{"compound": "PdAu2O4 (palladium gold oxide)", "space_group": "I41/a, #88", "method": "r²SCAN", "net moment [μB per atom]": 0.0}
{"compound": "Zn2GaAsTe2", "space_group": "Imm2", "method": "r²SCAN+rVV10", "net moment [μB per atom]": 0.0}
{"compound": "Tl2SnF6 (thallium tin fluoride)", "space_group": "Fm-3m, #225", "method": "r²SCAN", "net moment [μB per atom]": 0.0}
{"compound": "RbNaSiF6", "space_group": "F-43m, #216", "method": "r²SCAN", "net moment [μB per atom]": 0.0}
{"compound": "LiZrNbN3 (lithium zirconium niobium nitride)", "space_group": "Imm2, #44", "method": "GGA-PBEsol", "net moment [μB per atom]": 0.0}
{"compound": "HfTaTe (hafnium tantalum telluride)", "space_group": "P4/nmm, #129", "method": "optB86b-vdW", "net moment [μB per atom]": 0.0}
{"compound": "Si7AsH7", "space_group": "P1", "method": "r²SCAN+rVV10", "net moment [μB per atom]": 0.0}
{"compound": "Ti2O3F2", "space_group": "Cmmm", "method": "vdW-DF3-opt2", "net moment [μB per atom]": 0.0}
{"compound": "Tl2Te3(PF6)2", "space_group": "P1", "method": "r²SCAN+rVV10", "net moment [μB per atom]": 0.0}
{"compound": "K3(BH4)Cl2", "space_group": "I-4m2, #119", "method": "r²SCAN+rVV10", "net moment [μB per atom]": 0.0}
{"compound": "TbPdCuP2 (terbium palladium copper phosphide)", "space_group": "I-4m2, #119", "method": "r²SCAN", "remark": "4f moments left out", "net moment [μB per atom]": 0.0}
{"compound": "Cu2ZrGa", "space_group": "Fm-3m", "method": "GGA-PBE", "net moment [μB per atom]": 0.0}
{"compound": "SrLaOs2N4 (strontium lanthanum osmium nitride)", "space_group": "P4/mmm, #123", "method": "r²SCAN", "net moment [μB per atom]": 0.0}
{"compound": "Nd2MgPtO6 (neodymium magnesium platinum oxide)", "space_group": "P21/c, #14", "method": "r²SCAN", "remark": "4f moments left out", "net moment [μB per atom]": 0.0}
{"compound": "LuNiGe3 (lutetium nickel germanide)", "space_group": "Cmmm, #65", "method": "r²SCAN", "net moment [μB per atom]": 0.0}
{"compound": "SrCaHgSbAs", "space_group": "Cmc21, #36", "method": "r²SCAN", "net moment [μB per atom]": 0.0}
{"compound": "Cs4RbVO4 (cesium rubidium vanadium oxide)", "space_group": "I41/a, #88", "method": "r²SCAN+rVV10", "net moment [μB per atom]": 0.0}
{"compound": "Na3AlP2 (sodium aluminum phosphide)", "space_group": "Ibam, #72", "method": "HSE06+D3", "net moment [μB per atom]": 0.0}
{"compound": "CsZnAs", "space_group": "P63/mmc", "method": "r²SCAN+rVV10", "net moment [μB per atom]": 0.0}
{"compound": "ScZr2N", "space_group": "P63/mmc", "method": "r²SCAN", "net moment [μB per atom]": 0.0}
{"compound": "LaVFeB6", "space_group": "Imm2", "method": "r²SCAN", "net moment [μB per atom]": 0.2}
{"compound": "Ba2AlNbO6 (barium aluminum niobate)", "space_group": "P-3m1, #164", "method": "r²SCAN", "net moment [μB per atom]": 0.0}
{"compound": "Pd2IrTe6", "space_group": "P-31m", "method": "r²SCAN+rVV10", "net moment [μB per atom]": 0.0}
{"compound": "Ra3Pd2AgCd3", "space_group": "P-62m", "method": "r²SCAN", "net moment [μB per atom]": 0.0}
{"compound": "SrPd3Tl2 intermetallic", "space_group": "P6mm, #183", "method": "r²SCAN", "net moment [μB per atom]": 0.0}
{"compound": "Rb2KTlF6 (rubidium potassium thallium fluoride)", "space_group": "Fm-3m, #225", "method": "r²SCAN", "net moment [μB per atom]": 0.0}
{"compound": "LiSbO3 (lithium metaantimonate)", "space_group": "Pnna, #52", "method": "r²SCAN", "net moment [μB per atom]": 0.0}
{"compound": "Tl2ZnS4 (thallium zinc sulfide)", "space_group": "I-4, #82", "method": "r²SCAN+rVV10", "net moment [μB per atom]": 0.0}
{"compound": "Lu4YNiCu2 intermetallic", "space_group": "P4/mmm, #123", "method": "r²SCAN", "remark": "the magnetic order is undecided", "net moment [μB per atom]": 0.1}
{"compound": "La2RhSn4 intermetallic", "space_group": "Amm2, #38", "method": "r²SCAN+rVV10", "net moment [μB per atom]": 0.0}
{"compound": "Ba4PdTe3", "space_group": "Im-3m", "method": "r²SCAN+rVV10", "net moment [μB per atom]": 0.0}
{"compound": "RaPbW2O8 (radium lead tungsten oxide)", "space_group": "C2, #5", "method": "r²SCAN", "net moment [μB per atom]": 0.0}